PBE0-D3(BJ)/SMD//B3LYP-D4 run on aqueous oxidation of the Si-Si bond of Si(OH)-Si under the dimer of a nine-atom cage cut from Si(100) and capped with H (a cluster model of silicon) by HO2⁻, 3 further explicit waters, etchant at 1 mol/L, multistep oxidation (remark: this method missed its lab check) finished: G_rel of the reactant complex (RC) at 25 °C, with the infinitely separated reactants set to zero = -21.4 kJ mol⁻¹, ΔG‡(TS1) vs. separated reactants (Si–O formation, 25 °C) = 17.6 kJ mol⁻¹, Gibbs energy of the addition intermediate at 25 °C measured from the isolated reactants = -2.9 kJ mol⁻¹, Gibbs free energy of TS2 (Si–O formation, Si–Si and O–O cleavage, H transfer) relative to the separated reactants at 25 °C = 8.4 kJ mol⁻¹, ΔG of the product complex vs. separated reactants (25 °C) = -495.2 kJ mol⁻¹
ωB97M-V/SMD//B3LYP-D4 run on the intermediate in the aqueous cleavage of the Ge-O bond of Ge(OH)3-OSiH3 (a cluster model of SiGe's oxide) by HO2⁻ (keeping its O-O bond), 3 further explicit waters, etchant at 1 mol/L, associative path; at this point: adduct finished: WBI(Ge–O_leaving) = 0.58, intrinsic atomic orbital partial charge on the central germanium atom = 1.71 e, partial charge on the leaving oxygen from intrinsic atomic orbital analysis = -1.02 e